Task: estimate the DFT (PBEsol) result for orthorhombic Ca2GeP2 in #36.
Answer: E_f -0.8 eV/atom

Task: estimate the DFT (r2SCAN) result for trigonal Mo10Si6C in #162.
Answer: E_f -0.3 eV/atom

Q: What does LAK give for orthorhombic Zr2Al3 in #43?
A: The volume per atom is 19 Å3/atom.

Task: estimate the PBEsol+D3(BJ) result for monoclinic Ga2AlP3 in #8 (biaxial ε_∥ = -1%, (010) plane) (remark: doubtful).
Answer: CBM effective mass 0.29 mₑ

Q: What does SG4 give for orthorhombic Cu2ZnGeTe4 in #40 (+0.75% uniaxial deformation along [010])?
A: The volume per atom is 27 Å3/atom.

Q: What does r2SCAN+D3(BJ) give for rhombohedral GaSCl in #160 (in the AlSCl lattice)?
A: The Hill-averaged shear modulus G_H is 16.90 GPa, the VRH Young's modulus is 43.12 GPa, the elastic stiffness constant C11 is 99.56 GPa, the elastic stiffness constant C12 is 29.70 GPa and the elastic stiffness constant C13 is 8.37 GPa.

Q: What does RPA@r2SCAN give for hexagonal AuZn5 in #189?
A: The E_f is -0.1 eV/atom.

Task: estimate the BLYP result for cubic TaIrCo4 in #216.
Answer: mean density of states in a window of roughly ±0.2 eV centred on E_F 1.668 states/eV per atom, DOS spin polarization near E_F -56.55 % and highest spin moment of any atom 1.213 Bohr magnetons